| Crystal | Method | Remark | Result |
|---|---|---|---|
| the gas-phase ion-pair formation e⁻ + GaMe2(NiPr2) → GaMe2⁻ + NiPr2⁺ (rearranged) + e⁻ | ωB97M-V//ωB97X-D3(BJ) | not checked against measurements | 0 K thermochemical threshold energy 7.46 eV |
| the (102) twin boundary in monoclinic ZrO2 | PBEsol | from thin grains and few k-points, so it can be tenths of an eV off | position of the highest occupied level relative to the bulk valence band edge -0.05 eV; lowest unoccupied state relative to the bulk CB minimum 0.15 eV |